Simulation summary

crystal	symmetry	case	method	remark	result
cubic Ir	Fm-3m	pair of substitutional aluminum (replacing iridium) and interstitial nitrogen atoms, 108-atom host supercell, defects separated by 1.79 Å, no host atom adjacent to both, 3 iridium atoms next to the nitrogen	r2SCAN meta-GGA	-	nearest N–Ir separation 1.93 angstrom
otherwise H-passivated 4H-SiC(000-1)	-	reaction CH3* → CH2* + H* (decomposition of an adsorbed fragment; the group's H moves to a surface C atom that is two bonds from its site) at two neighbouring top atoms (C-CH3 and bare C), lateral cell area of 0.98 nm²	HSE06-D3(BJ)//r²SCAN+rVV10	not checked against measurements	energy change of the reaction -0.17 eV
H-terminated Si(001)-(2×1) under +1.5% in-plane strain	-	reaction H* + H* → H2(g) (recombinative desorption) at neighbouring atoms of two dimers in one row (Si-H and Si-H), lateral cell area of 2.44 nm²	HSE06-D3(BJ)//r²SCAN+rVV10	not checked against measurements	E_rxn to fully separated products 2.31 eV; ΔE_rxn (adsorbed products, before desorption) 2.23 eV; energy needed to release the adsorbed product into the gas phase 0.08 eV
gas-phase dissociative electron attachment e⁻ + Zn(NEt2) → Zn + NEt2⁻	-	-	B2GP-PLYP-D3(BJ)//ωB97X-D3(BJ)	not checked against measurements	thermodynamic threshold energy at 0 K -0.17 eV
stack of α-In2Se3-type In2S3 (fourfold side down), α-In2Se3-type In2S3 (fourfold side up) and α-In2Se3-type In2S3 (fourfold side down) (bottom to top) in AbBcA BcAaB AbBcA stacking	-	anion positions in capital letters, lowest atomic plane first	optB86b-vdW	not checked against measurements	electrostatic potential offset of layer 2 relative to layer 1 (averaged over each layer's atoms, layers labelled from the bottom) 5.4 mV; electrostatic potential offset of layer 3 relative to layer 2 (averaged over each layer's atoms, layers labelled from the bottom) -16.4 mV
gas-phase atomization of BH to B + H	-	-	CCSD(T)//ωB97X-D3(BJ)	not checked against measurements	energy required to break the bond at T = 0 K 3.50 eV
reaction Ru(chd)(CO)3* → Ru(cyclo[CH2CHCHCHCHCH])(CO)3* + H* on Ru(10-15)	-	chd: 1,3-cyclohexadiene	rev-vdW-DF2	this method puts whole depositions too far uphill	surface reaction energy ΔE, each adsorbate in its own cell -1.17 eV
clean Mo(110) surface	-	reaction Mo-[C3H7Si]* + MoO2Cl2 → Mo-MoOCl2(O[C3H7Si])* at a full inhibitor layer of trichloro(propyl)silane (bound by Si(nPr)Cl3 → SiC3H7* + 3 Cl*; 2.0 per nm²), A = 1.54 nm², P = 10 Pa	transition-state theory on rev-vdW-DF2//r²SCAN+rVV10	not checked against measurements; from a constrained structure, not a true saddle; the product can fall back, so it assumes a further step that takes 1 s; the top may be a constrained point on the way into the layer; with estimated vibrations	common logarithm of the net per-site reaction rate in s⁻¹ at 250 °C, competition from other reactions ignored -2.3; common logarithm of the net per-site reaction rate in s⁻¹ at 400 °C, competition from other reactions ignored -5.0; common logarithm of the net per-site reaction rate in s⁻¹ at 550 °C, competition from other reactions ignored -6.6
orthorhombic Ge8Ni5Sc9	Immm	r2SCAN-relaxed structure, a < b < c	LAK + Boltzmann transport with a constant mean free path	the same calculation in r2SCAN missed its lab check; may not be converged; so anisotropic that a polycrystal's value can lie far from the mean	apparent charge-carrier density from the modulus of the mean Hall constant at 295 K 2.11 ×10²² cm⁻³; Hall mobility at 295 K normalized to a 1 nm mean free path 1.12 cm²/Vs
amorphous In-Zn oxide (In:Zn = 1:5)	-	O atom (bonded to 4 Zn; 3.94 Å from the defect) at an O vacancy (charge +2; the missing O was bonded to 4 Zn; nearest metals Zn at 1.7 Å, Zn at 2.1 Å, Zn at 2.9 Å, Zn at 2.9 Å and Zn at 3.0 Å)	HSE06 on r²SCAN geometries	such values missed their lab check; a learned potential made the glass	¹⁷O quadrupolar coupling constant C_Q -2.11 MHz
gas-phase ion-pair formation e⁻ + 4-MeOC6H4NH2 → C6H6N⁺ (SMILES Nc1cc[c]cc1) + OCH3⁻ + e⁻	-	parent molecule: 4-methoxyaniline	r²SCAN-D4//ωB97X-D3(BJ)	not checked against measurements	thermodynamic threshold energy at 0 K 10.05 eV
gaseous Bi(NHMe)3	-	-	PBE0-D3(BJ)	-	Bi-L bond length (L bound through N) 2.134 angstrom; intrinsic atomic orbital charge on the central Bi 1.11 e; net atomic charge of the central bismuth atom by Bader partitioning 1.45 e
gas-phase dissociative electron attachment e⁻ + Rh(allyl)(CO) → Rh(CO)⁻ + allyl	-	-	PBE0-D3(BJ)//ωB97X-D3(BJ)	not checked against measurements	thermodynamic threshold energy at 0 K 1.64 eV
atomic Cl adsorbed on bare C54-TiSi2(001)	-	coverage 0.64 per nm²	r²SCAN+rVV10	the clean slab may have lower forms; the thin slab distorts; the surface is metastable, as it has a lower form; a bond of the surface opens	net QTAIM charge of the adsorbate -0.70 e; ΔWF on adsorption 0.37 eV; absolute value of the Hirshfeld magnetic moment on the adsorbate 0.00 μ_B
vacancy-compensated Sc-doped Pca2₁ Hf0.5Zr0.5O2, Sc on 6.25% of cation sites and vacancies on 1.56% of O sites	-	(001) film, 0% epitaxial strain, one Hf15Zr15Sc2O63 SQS supercell	r²SCAN+rVV10	-	V/N_cation 33.51 Å³; mean displacement of the anions along the polar axis from the cubic fluorite positions 0.272 angstrom; half the trace of the in-plane stress tensor (tensile positive) 0.0 GPa
dissociative electron ionisation of an isolated SnH(NH2)2 molecule into SnH(NH2)⁺, neutral NH2 and 2 outgoing electrons	-	-	ωB97M-V//ωB97X-D3(BJ)	not checked against measurements	thermodynamic threshold energy at 0 K 10.06 eV
amorphous mixed oxide of indium, gallium and zinc in the atomic proportions 2:1:2	-	O atom (neighbours Zn at 1.93 Å (which has 4 O), In at 2.09 Å (5 O), In at 2.14 Å (6 O); 2.01 Å from the defect) at an O vacancy (charge +2; the missing O was bonded to 2 In and 2 Zn; nearest metals Zn at 1.8 Å, In at 2.3 Å, Zn at 2.9 Å, In at 2.9 Å and Zn at 3.2 Å), spectrum broadened by 1 eV, photon energies calibrated using the experimental ZnO peak	r²SCAN with a full core hole	not checked against measurements; a learned potential made the glass	O K-edge XAS peak cross-section (1st of 6 peaks) 0.91 Mb; σ_abs at O K-edge peak 2 of 6 0.72 Mb; O K-edge absorption cross section at the 3rd of 6 peaks 0.70 Mb; O K-edge absorption cross section at the 4th of 6 peaks 0.62 Mb; O K-edge absorption cross section at the 5th of 6 peaks 0.52 Mb; O K-edge absorption cross section at the 6th of 6 peaks 0.37 Mb
In-Zn-O in the amorphous phase (In:Zn at. ratio 1:1)	-	O atom (bonded to 3 In at 2.03 to 2.17 Å), quenched sample no. 1, free of defects	LAK on r²SCAN geometries	such values missed their lab check; a learned potential made the glass	¹⁷O quadrupolar coupling constant C_Q 5.63 MHz
amorphous mixed oxide of indium, gallium and zinc in the atomic proportions 1:1:4	-	O atom (bonded to 3 Zn; 3.17 Å from the defect) at an O vacancy (charge +2; the missing O was bonded to 1 In and 3 Zn; nearest metals Zn at 1.9 Å, Zn at 2.1 Å, In at 2.2 Å, Zn at 2.5 Å and Zn at 3.6 Å)	r2SCAN meta-GGA	not checked against measurements; a learned potential made the glass; without the cell's charged background, about 0.2 eV higher per unit of positive charge; with the core hole its sign may differ	initial-state ΔBE(O 1s) vs. the O mean in the defect-free film -0.13 eV; initial-state ΔBE(O 1s) vs. the same atom without the defect 0.21 eV
amorphous mixed oxide of indium, gallium and zinc in the atomic proportions 4:2:3	-	In atom (with a share of the trapped electrons; neighbours O at 2.10, 2.18, 2.21 and 2.37 Å; nearest metal Ga at 3.13 Å; 1.67 Å from the defect) at an O vacancy (charge 0; the missing O was bonded to 2 In, 1 Ga and 1 Zn; nearest metals In at 1.7 Å, Zn at 1.9 Å, In at 2.5 Å, Ga at 2.6 Å and Zn at 3.5 Å)	LAK on r²SCAN geometries	such values missed their lab check, which had only other elements; a learned potential made the glass; it may ionize in a larger cell	C_Q (e²qQ/h) of ¹¹⁵In -225 MHz; quadrupole asymmetry parameter η 0.80
SiI4 on the bare TiN(100) surface	-	coverage 0.86 per nm², reacted: split into SiI3 (on Ti) and I (on Ti), 1 I-Si bond opened	r²SCAN+rVV10	this method missed its lab check; other products may be lower	ΔE_ads, reactive, from the gas phase (exothermic < 0) -3.66 eV
amorphous Si3N4 slab bearing 4.3 NH2 and 4.3 NH per square nanometer of surface	-	etch step (*N)3Si(NH2) + HF(g) + NH3(g) → (*N)2SiF(NH2) + *NH + NH3(g) (HF breaking the Si-N back bond, with NH3 as the proton's relay), Si site with initial Si-N bond lengths of 1.72, 1.75, 1.77 and 1.77 Å, cleavage of the 1.77 Å bond, 1.16 nm² surface cell	transition-state theory on r²SCAN+rVV10	this method missed its lab check on barriers; its edge-sharing tetrahedra may be unusually reactive; one patch of a glass that a learned potential made; one site of one small amorphous model; the surface is metastable, as it has a lower form	log10 of the rate constant in s⁻¹ for passage from the adsorbed state through the TS at 25 °C -22.0; log10 of the rate constant in s⁻¹ for passage from the adsorbed state through the TS at 250 °C -7.8; log10 of the rate constant in s⁻¹ for passage from the adsorbed state through the TS at 600 °C -0.3
amorphous InGaZnO4	-	Ga atom (bonded to 5 O; 3.27 Å from the defect) at an O vacancy holding two H (charge 0; as two H on metals; the missing O was bonded to 3 In and 1 Zn; nearest metals In at 2.1 Å, In at 2.3 Å, Zn at 2.3 Å, In at 2.4 Å and Zn at 2.9 Å)	HSE06 on r²SCAN geometries	such values missed their lab check; a learned potential made the glass; includes a lasting rearrangement of the glass	C_Q (e²qQ/h) of ⁷¹Ga -21.9 MHz
free-standing Hf0.5Zr0.5O2 slab (parent phase: tetragonal P42/nmc, orientation: (110), cation layers: 6)	-	Miller indices referred to a 3.6 × 3.6 × 5.2 Å cell, alternating Hf and Zr planes, 2 NH3 adsorbed per 26 Å² cell on each surface	r²SCAN on r²SCAN+rVV10 geometries	not checked against measurements; it may have no barrier to the lower form; only metastable	surface formation energy (mean of both faces, relative to the crystal and free NH3 at 0 K) 0.9 J/m^2; E_rel w.r.t. monoclinic P21/c bulk and NH3(g) at 0 K 371.1 meV per cation; energy of adsorption on the initially bare film, per NH3 (negative when energetically favoured) -0.800 eV
scission of HCO* into CH* and O* on the (011) face of IrSi terminated by Si (axes b < a < c)	-	-	harmonic transition-state theory on optB88-vdW//rev-vdW-DF2	the same calculation in rev-vdW-DF2 missed its lab check on barriers	base-10 logarithm of the forward reaction rate constant in s⁻¹ at 200 °C 1.4; base-10 logarithm of the forward reaction rate constant in s⁻¹ at 300 °C 3.5; base-10 logarithm of the forward reaction rate constant in s⁻¹ at 400 °C 4.9; common logarithm of the rate constant of the back reaction in s⁻¹ per site, at 300 °C and unit coverages 11.6
HF-induced Ge-Ge bond breaking in GeF3-GeH3 (a germanium cluster model) in water	-	associative attack at 1 molar etchant, with 3 more water molecules included explicitly	r²SCAN-D4/SMD//B3LYP-D4	this method missed its lab check; ωB97M-V's barriers for Ge and SiGe are far above those from measured etch rates	Δ‡G at 25 °C (greatest increase from the reactants or any preceding local minimum) 154.5 kJ mol⁻¹; log10 of the pseudo-first-order Eyring rate constant per bond in s⁻¹ at 25 °C and 1 mol/L etchant -14.3
Al,Gd-codoped polar orthorhombic (Pca2_1) HfO2 with Al on 3.12% and Gd on 3.12% of the cation sites and compensating vacancies on 1.56% of the O sites	-	cell relaxed to zero stress, single Hf30AlGdO63 SQS, all units switched together via the tetragonal structure	r²SCAN+rVV10	this method missed its lab check; the tetragonal structure is distorted; real films switch at far lower fields	intrinsic coercive field from max. dE/dP along the path, forward switching 18.9 MV/cm; E_c,int from the path's maximum slope, backward direction 14.8 MV/cm
α-cristobalite SiO2(101) with 4.9 Q3 silanols (single Si-OH) per nm²	-	reaction O-H* + Si(nPr)Cl3 → O-SiCl3* + C3H8 (first ligand exchange), lateral cell area of 1.63 nm²	ωB97M-V//r²SCAN+rVV10 with a CCSD(T) cluster correction	r2SCAN+rVV10 missed its lab check on barriers	activation barrier from the adsorbed state 2.19 eV; E_TS relative to separated reactants 1.56 eV; E_a,rev (from adsorbed products) 3.22 eV; maximum uphill energy along the full pathway through desorption, from any state to any later one 2.19 eV
gas-phase dissociation Nb(O)Me3 → Nb(O)Me2 + CH3	-	-	CCSD(T)//ωB97X-D3(BJ)	not checked against measurements; some of this molecule's thresholds have a large triples correction	energy required to break the bond at T = 0 K 3.12 eV
SnS-type phase of monolayer SnS	-	at +4% biaxial strain, in a form with the cell's two metals shifted opposite ways, on the polar form's lattice	DFT-LDA	not checked against measurements	E − E_polar 32.87 meV per 4-atom cell
CHNH2* → CHNH* + H* on the Si-terminated tetragonal MoSi2(112) surface	-	-	rev-vdW-DF2	-	breaking N-H bond distance at the TS 1.50 angstrom; transition-state imaginary-mode wavenumber with immobile slab atoms, sign dropped 1166 cm^-1; transition-state net Bader charge of the adsorbate -1.54 e; zero-point energy correction to the forward activation energy -0.18 eV
hydroxylated (-111) surface of monoclinic ZrO2, with 4.5 bridging OH groups per nm²	-	reaction O-H* + HfCl4 → O-HfCl3* + HCl at a full inhibitor layer of bis(dimethylamino)dimethylsilane (bound by SiMe2(NMe2)2 + H* → SiC4H12N* + C2H7N; 2.3 per nm²), slab cell with a surface area of 1.33 nm²	HSE06-D3(BJ)//r²SCAN+rVV10	not checked against measurements; other bonds change too; the reference layer relaxed to a lower form	energy of the separated products relative to the separated reactants 1.76 eV